DFT results

According to GGA-PBEsol, CsInBr3 [Fm-3m] has a calculated band gap Eg of 0.39 eV.
At the r²SCAN+D3(BJ) level, a substitutional hafnium impurity at the niobium site in 2H-NbSe2 (1/8 substitution) (remark: doubtful: the cells may differ in a second way, such as a distortion that only some of them made, so their differences needn't come from the stated change) shows an electronic density of states near the Fermi level (within about 0.4 eV) of 0.594 states/eV per atom.
According to GGA-PBEsol, a (11-20)-oriented Ag3Cu4 surface [R-3m] (film thickness 4.1 Å) (remark: doubtful: the k-mesh, or the interpolation on it, may be too coarse) has an electronic density of states near the Fermi level (within about 0.2 eV) of 0.269 states/eV per atom.
According to GGA-PBEsol, a substitutional lead impurity at the scandium site in a sheet of Sc2Se3 (1/14 substitution) has a total spin moment ms of the cell of 1 μ_B and a maximum local spin moment of 0.130 μ_B.
At the HISS level, Hf6ZnSn2 [P-62m] shows a calculated band gap Eg of 0.00 eV.
According to HSE12s, Mg2NiSi [P63/mmc] has a calculated band gap Eg of 0.00 eV.
At the LDA level, a substitutional nickel impurity at the copper site (site 3 of 4) in Ag2Cu4Al [R3m] (25% Ni substitution) (remark: doubtful) shows a total spin moment ms of the cell of 0.001 μ_B and a maximum local spin moment of 0.001 μ_B.
According to GGA-PBEsol, Mg4Ag3In [P4/mmm] has an electronic density of states near the Fermi level (within about 0.4 eV) of 0.272 states/eV per atom.
According to r²SCAN, Cu4CoSnSiS7 [P1] (remark: not the ground state) has a total magnetic moment per atom of 0.21 μB/atom.
At the GGA-PBEsol level, a substitutional silicon impurity at the gallium site (next to 1 P and 3 Sb) in ordered In0.2Ga0.8P0.4Sb0.6 [Cm] (1/12 substitution) shows a substitutional energy of 1.10 eV.
At the AM05 level, a substitutional tungsten impurity at the copper site in 2H-YCuO2 [P63/mmc] (1/8 substitution) shows a total spin moment ms of the cell of 1 μ_B and a maximum local spin moment of 0.815 μ_B.
According to PBEsol+DMFT, a substitutional nitrogen impurity at the oxygen site (site 4 of 4) in MgMn4O8 [C2] (1/16 substitution) has a largest paramagnetic-state d-shell local moment at long times of 3.849 μ_B and a max. instantaneous d moment of 3.938 μ_B.
According to PET-OMAD-S (machine-learned potential), ordered Cs0.25Rb0.25Li0.5Br [Imm2] has a heat of formation of -1.76 eV/atom.
At the r²SCAN level, a substitutional yttrium impurity at the zirconium site in LiZrPdAl [F-43m] (1/8 substitution) shows an a of 6.373 Å, an average bond length at the dopant site (8 nearest neighbors) of 2.815 Å and a relative change in mean atomic volume of 1.640 %.
According to HSE06, the (11-20) surface of CdZn4Se2Te3 [R3m] (4.2 Å film) has an EA of 2.95 eV.
According to rVV10, neutral tin on the selenium site (site 1 of 8) in Sn2Pt3S2Se8 [P3m1] (pure-element reservoirs, 45-atom supercell) has a formation energy of 0.43 eV.
At the LDA level, a (100)-oriented K3OBr surface [P4/mbm] (film thickness 14.5 Å) shows a calculated band gap Eg of 0.74 eV.
According to r²SCAN, the (101) surface of LaPd4Sn2 [I4/mcm] (11.7 Å film) has an electronic density of states near the Fermi level (within about 0.2 eV) of 0.522 states/eV per atom.
According to GGA-PBEsol, a neutral antimony-site vacancy (site 2 of 4) in ordered Sb2Se0.5Te2.5 [Imm2] (supercell of 30 atoms) has an electronic density of states near the Fermi level (within about 0.4 eV) of 0.539 states/eV per atom.
According to GGA-PBEsol, Pt6Cu8SnPb [P-1] has a calculated band gap Eg of 0.00 eV.
According to GGA-PBEsol, a substitutional tellurium impurity at the iron site in Fe2O3 [R-3c] (1/16 substitution) (remark: doubtful: the cells may be in different spin or electronic states, so their differences needn't come from the stated change) has a substitutional energy of 4.82 eV.
According to HSE06, a (110)-oriented BaCaZnIn surface [F-43m] (film thickness 8.3 Å) has an electronic density of states near the Fermi level (within about 0.2 eV) of 0.625 states/eV per atom.
According to GGA-PBEsol, ordered Al0.5In0.5VO4 [C2/m] (remark: doubtful) has an electron effective mass of 4.30 m0.
According to r²SCAN, TiC [P63/mmc] has an electronic density of states near the Fermi level (within about 0.4 eV) of 0.224 states/eV per atom.
According to BEEF-vdW, a (100)-oriented Hf5C4N surface [C2/m] (film thickness 14.1 Å) has an electronic density of states near the Fermi level (within about 0.2 eV) of 0.341 states/eV per atom.
At the r²SCAN+SOC level, a substitutional hafnium impurity at the tantalum site in TaIrSi [Pnma] (1/8 substitution) (remark: doubtful: it includes the strain energy of another functional's geometry) shows a substitutional energy of -0.87 eV.
At the GGA-PBEsol level, a (110)-oriented MnCo4Pd surface [P2/m] (film thickness 8.9 Å) shows a vacuum work function of 4.57 eV.
According to r²SCAN+SOC, a (110)-oriented CuSnSb surface [F-43m] (film thickness 4.6 Å) has a calculated band gap Eg of 0.00 eV.
At the HSE06 level, P substituting for S in Nb5S4 [I4/m] (1 in 12) shows an electronic density of states near the Fermi level (within about 0.4 eV) of 0.368 states/eV per atom.
At the LDA level, a substitutional germanium impurity at the aluminum site in SrBi2Al2O7 [R32] (1/8 substitution) (remark: doubtful) shows a total spin moment ms of the cell of 0.411 μ_B and a maximum local spin moment of 0.030 μ_B.
At the HSE12 level, Bi2Se3 [C2/m] shows a calculated band gap Eg of 1.13 eV. Experiment gives Bi2Se3 (tetradymite, R-3m) a band gap of 0.27 eV (298 K).
According to OFR2, TaVN [P3m1] has an electronic density of states near the Fermi level (within about 0.4 eV) of 0.544 states/eV per atom.